DFT results

PBEsol+D3 gives Al2CS [P3m1] (-0.8% biaxial strain in the (11-20) plane) a volume of 15 Å³/atom.
PET-MAD-S 1.6 (machine-learned potential) predicts that In3PSb2 [I-4m2] (+0.5% biaxial strain in the (001) plane) has a volume of 32 Å³/atom.